Computed values

r2SCAN meta-GGA run on MnCu3 (P4/mmm) (remark: not the ground state) finished: total magnetic moment per atom = 0.99 Bohr magnetons per atom
GGA-PBE run on Ge2As2STe4 (Cm) finished: As-site bond length averaged over the 6 nearest neighbours = 2.968 Å